Computed values

VASP (PBEsol, Makov-Payne) run on four-coordinate N with Nb and Si neighbors in HfO2 (Δμ(O) = −3 eV) finished: thermal depth of the first trapped electron = 0.570 eV, optical trap depth of the first electron = 1.25 eV, effective Hubbard U of the defect = 0.346 eV, binding energy = 0.926 eV